At the HSE06 on r²SCAN geometries level, an O atom (bonded to 3 Ga; 3.07 Å from the defect) at interstitial H (charge -1; as a hydroxyl; nearest metals Ga at 2.3 Å, Ga at 2.7 Å, Ga at 2.7 Å, Ga at 2.7 Å and In at 2.8 Å) in amorphous In-Ga oxide (In:Ga = 1:5) (remark: such values missed their lab check; a learned potential made the glass; metals trap two of the electrons, and in HSE06 such forms are almost never as stable as charge +1; includes a lasting rearrangement of the glass) shows a nuclear quadrupole coupling constant C_Q of ¹⁷O of 5.46 MHz.